Task: estimate the rev-vdW-DF2 result for SiHMe3 adsorbed on bare θ-TaN(0001), ending in Ta (coverage 1.12 per nm², reacted: split into SiC3H9 (on Ta) and H (on Ta), 1 Si-H bond opened) (remark: the same calculation in r2SCAN+rVV10 missed its lab check; the surface is metastable, as it has a lower form; other products may be lower).
Answer: reactive adsorption energy relative to the gas-phase molecule (negative = exothermic) -2.87 eV

Task: estimate the HSE06 hybrid DFT result for the (Ca_Ga + V_Ga) complex in β-gallia (Ga sites: CN = 4 to O, d_avg = 1.84 Å, and CN = 6 to O, d_avg = 2.00 Å, M = 1 μB (q = +1), 2 μB (q = 0)) (remark: the same atoms are lower as another defect; the spin is unsure; may be a broken-symmetry spin state; such values missed their lab check).
Answer: emission FWHM at 0 K for electron capture in charge state +1 0.53 eV

Q: What does r2SCAN meta-GGA give for an O atom (bonded to 2 Ga and 1 Zn at 1.84 to 2.05 Å) in amorphous Ga-Zn-O with Ga:Zn = 2:1 (pristine, quenched model 5) (remark: such values missed their lab check; a learned potential made the glass)?
A: The nuclear quadrupole coupling constant C_Q of ¹⁷O is -5.16 MHz and the electric field gradient asymmetry parameter is 0.76.

Task: estimate the r2SCAN meta-GGA result for the (La_Al + La_Al) complex in alpha-aluminium oxide (ground-state structure at each charge state q) (remark: not checked against measurements).
Answer: (-/0) defect level above the top of the valence band 7.15 eV, d(E_T − E_V)/dp, 0/-1 level 21 meV/GPa and pressure dependence of the (0/-1) level depth below E_C, d(E_C − E_T)/dP 29 meV/GPa

Q: What does LAK on r²SCAN geometries give for an H atom (neighbours Ga at 1.64 Å (which has 3 O), Ga at 1.84 Å (3 O); nearest O at 2.65 and 2.74 Å) at an O vacancy holding one H (charge 0; as H on metal; the missing O was bonded to 2 Ga and 1 Zn; nearest metals Ga at 1.8 Å, Ga at 1.8 Å, In at 3.0 Å, Zn at 3.1 Å and Zn at 4.0 Å) in low-density non-crystalline InGaZnO4 (mass density 5.24 g/cm³) (remark: not checked against measurements; a learned potential made the glass; this form is never the stable one in HSE06)?
A: The one-third of the trace of the ¹H hyperfine tensor is 30.3 MHz, the ¹H A-tensor principal value (smallest by absolute value) is 27.4 MHz, the principal value of A(¹H) with the second-largest magnitude is 28.7 MHz and the A_max(¹H) (hyperfine principal value of largest magnitude) is 34.8 MHz.

Task: estimate the r2SCAN meta-GGA result for cubic BN (F-43m) doped with S on 6.25% of the N sites (5.3×10²¹ cm⁻³) (neutral dopants in a periodic supercell, undoped r2SCAN lattice parameters, without SOC) (remark: not checked against measurements).
Answer: Fermi level position above the conduction band edge of the undoped host in the rigid-band approximation (RBA) at the same electron count 1.126 eV and Fermi-level DOS of the undoped crystal in the rigid-band approximation (RBA) at the same electron density n 8e+21 per eV per cm³

Q: What does DLPNO-CCSD(T)/CBS//B3LYP-D4 plus ωB97M-V/SMD solvation give for the scission of the Si-N bond of SiF3-N(SiH3)2 (a Si3N4 model cluster) by OH⁻ in aqueous solution (2 extra explicit H2O, [etchant] = 1 M, associative pathway) (remark: this method missed its lab check; no saddle was found, so a constrained structure stands in for it; in ωB97M-V/SMD it lies below a neighboring minimum, so is no barrier from that side)?
A: The G_rel of the Si–O bond-forming, H-transfer transition state TS1 (25 °C, zero at separated reactants) is 36.7 kJ mol⁻¹.

Q: What does harmonic transition-state theory on optB88-vdW//rev-vdW-DF2 give for the reaction MoH2Cp2* → MoHCp2* + H* on Mo(110) precovered with 6.8 O per nm² (surface cell area 1.75 nm²) (remark: the same calculation in rev-vdW-DF2 missed its lab check on clean surfaces' barriers; an adsorbate's ring lies on the surface, and has nearly left its metal; may be too fast, as any rise to the separated fragments isn't counted)?
A: The base-10 logarithm of the forward reaction rate constant in s⁻¹ at 200 °C is 11.9, the base-10 logarithm of the forward reaction rate constant in s⁻¹ at 300 °C is 12.1 and the base-10 logarithm of the forward reaction rate constant in s⁻¹ at 400 °C is 12.3.

Q: What does r2SCAN meta-GGA give for interstitial H in the near-interface region of the Al2O3/Al0.25Ga0.75N(0001) system (in a-Al2O3, 5.1 Å from interface 1 with the Ga face (0001) of Al0.25Ga0.75N, relaxed with 1 O bond(s) at charge +1 and 2 Al bond(s) at charge -1) (remark: one site in one model; the H stays a proton, with its electrons on the stack's own atoms; its depth differs with its charge; the same calculation in HSE06 missed its lab check)?
A: The effective electron correlation energy, U_eff, of the defect in charge state 0 is -3.29 eV.

Task: estimate the LC-ωPBE-D3(BJ)/SMD//B3LYP-D4 result for Si-O bond breaking by HF(aq) in SiO2 modeled as a Si(OH)F2-OSiH3 cluster (4 extra explicit H2O, [etchant] = 1 M, associative pathway) (remark: this method missed its lab check).
Answer: Gibbs free energy of activation ΔG‡ at 25 °C for the greatest climb from the reactants or any previously reached minimum 42.7 kJ mol⁻¹ and log10 of the Eyring rate constant per bond (s⁻¹) at 25 °C and 1 M etchant 5.3

Task: estimate the r²SCAN+rVV10 result for the reaction O-Cu(hfac)* + N2H4 → O-Cu(NHNH2)* + Hhfac (co-reactant's ligand exchange; following O-H* + Cu(hfac)2 → O-Cu(hfac)* + Hhfac; the grafted Cu is bonded to one O of the surface) on α-cristobalite SiO2(101) with 4.9 Q3 silanols (single Si-OH) per nm² (1.63 nm² surface cell).
Answer: d(Cu–N) at the TS (bond formed) 1.89 Å, TS bond distance H-O, shorter of the two bonds formed in the reaction 1.06 Å, distance between H and O at the transition state, the longer of two bonds the reaction forms 1.07 Å, R(N-H) in the transition-state geometry, bond broken 1.50 Å, R(O-H) in the transition-state geometry, bond broken 1.42 Å and R(Cu-O) in the transition-state geometry, shorter of the two bonds broken 1.92 Å

Task: estimate the r2SCAN meta-GGA result for an O atom (bonded to 3 In and 1 Zn; 2.87 Å from the defect) at an O vacancy holding two H (charge +2; as one H on metal and a hydroxyl; the missing O was bonded to 3 In and 1 Zn; nearest metals Zn at 1.8 Å, In at 2.2 Å, In at 2.3 Å, In at 2.8 Å and In at 3.0 Å) in amorphous In-Zn-O with In:Zn = 1:1 (remark: such values missed their lab check; a learned potential made the glass).
Answer: nuclear quadrupole coupling constant C_Q of ¹⁷O -0.88 MHz and electric field gradient asymmetry parameter 0.81